Within HSE06 ΔSCF on r2SCAN geometries, the Sn–vacancy complex (Sn_Si–V_Si) in α-quartz silicon(IV) oxide (charge 0, atom: O with 2 O at 1.44 to 1.48 Å, part of the defect) (remark: such values missed their lab check) is found to have an EB(O 1s) − EB(O 1s, perfect crystal) of 3.97 eV.